{"compound": "tetragonal BaLa2ZnS5", "space_group": "I4/mcm, #140", "method": "GW (G0W0 from r²SCAN)", "calculated least direct gap [eV]": 2.70, "quasiparticle weight at valence top": 0.77, "quasiparticle weight at conduction bottom": 0.79, "calculated band gap with spin-orbit coupling [eV]": 2.70, "calculated least direct gap with spin-orbit coupling [eV]": 2.70}
{"compound": "CsRb2HgF6", "space_group": "P21/c", "method": "hybrid DFT (HSE06)", "calculated least direct gap [eV]": 1.59, "calculated band gap with spin-orbit coupling [eV]": 1.62}
{"compound": "monoclinic KScI4", "space_group": "C2/c, #15", "method": "r²SCAN+rVV10", "calculated least direct gap [eV]": 2.61, "calculated band gap with spin-orbit coupling [eV]": 2.28}
{"compound": "Mg2C3", "space_group": "Pnnm", "method": "GW (G0W0 from r²SCAN)", "calculated least direct gap [eV]": 4.18, "quasiparticle weight at valence top": 0.77, "quasiparticle weight at conduction bottom": 0.80}